formula & case & method & remark & result \\
\hline
4H polytype of SiC (P6₃mc) with antimony substituted for 2.78% of its carbon atoms (1.3×10²¹ dopants per cm³) & periodically repeated neutral dopants, h site coordinated by 4 Si, r2SCAN lattice constants of the pristine host, site symmetry 3m, no SOC & LAK on r2SCAN geometries & not checked against measurements; another form is close in energy, and other methods may prefer it & spectral weight kept by the unfolded band (at the Fermi surface) 63 %; share of the band on Sb (at the Fermi surface) 5.7 %; share of the band on the replaced atom before doping (at the Fermi surface) 0.7 % \\
gas-phase protolytic ligand exchange between NbCl$_{5}$ and HN(CH$_{3}$)$_{2}$ forming Nb(N(CH$_{3}$)$_{2}$)Cl$_{4}$ and HCl & - & transition-state theory with Eckart tunneling on CCSD(T)//ωB97X-D3(BJ) & the same calculation in ωB97M-V missed its lab check on rates; its basis overbinds saddles with such heavy atoms, so the barrier is probably too low & log10 of the rate constant in cm³ molecule⁻¹ s⁻¹ (100 °C, high-pressure limit) -18.6; log10 of the rate constant in cm³ molecule⁻¹ s⁻¹ (200 °C, high-pressure limit) -17.7; log10 of the rate constant in cm³ molecule⁻¹ s⁻¹ (300 °C, high-pressure limit) -17.0; log10 of the rate constant in cm³ molecule⁻¹ s⁻¹ (400 °C, high-pressure limit) -16.5 \\
monoclinic Hf$_{0.5}$Zr$_{0.5}$O$_{2}$, space group P21/c, with Ge substituted on 6.25% of the cation sublattice & lattice-matched to the polar phase's (111) plane under -1% biaxial strain, own minimum-energy orientation, cation disorder from a single Hf$_{15}$Zr$_{15}$Ge$_{2}$O$_{64}$ SQS & r2SCAN & not checked against measurements; the monoclinic phase is strongly distorted & calculated band gap (counting any defect levels) 4.5 eV \\
gaseous Hf(MeCp)Me & name: methyl(methylcyclopentadienyl)hafnium & ωB97M-V//ωB97X-D3(BJ) & - & Hf 5d share of the extra electron's orbital in the relaxed anion 76 %; C 2p share of the extra electron's orbital in the relaxed anion 13 %; Hf 6s share of the extra electron's orbital in the relaxed anion 7 %; root-mean-square radius of the extra electron's orbital in the relaxed anion 1.9 Å \\
Ge dangling bond back-bonded to two Ge and one O near the Al$_{2}$O$_{3}$/Ge(001) interface & 0.3 Å into the Ge from interface 2, the lower (001) face of Ge against Al2O3, total charge 0, reaction: Ge• + HF → Ge-F + H & r2SCAN+rVV10 & one path at one site in one model; the released atom ends up bonded, not free; a doubtful saddle; no saddle lies above both ends; not checked against measurements & reverse barrier 0.23 eV \\
gas-phase reaction InH3(NHMe2) → InH3 + HNMe2 & - & PBE0-D3(BJ) & this method missed its lab check & bond dissociation enthalpy at 298 K 86.9 kJ/mol; reaction entropy at 298 K and 1 bar 137 J/(mol K) \\
oxygen vacancy in amorphous In–Ga–Zn–O (In:Ga:Zn = 1:2:1) & averaged over 8 sites with 1 In and 2 Ga around the O site & HSE06 & a learned potential made the glass; not checked against measurements; the RPA puts such levels lower in energy & transition level below conduction band (+2/0, after any downhill hop at each charge) -0.30 eV \\
incorporated water (one molecule, as H2O or two hydroxyls) in amorphous In-Ga-Zn-O with [In]:[Ga]:[Zn] = 3:1:2 & at a site beside a void where it rests at charge 0 as two hydroxyls, with O bonded to Zn at 1.90 Å, Zn at 1.96 Å, and O bonded to Zn at 1.93 Å, Zn at 2.04 Å, Zn at 2.13 Å & HSE06 (relaxed in HSE06) & a learned potential made the glass; not checked against measurements, and a related check on crystals missed; one site in one model; includes a lasting rearrangement of the glass & energy as two hydroxyls less that as the whole molecule -1.23 eV \\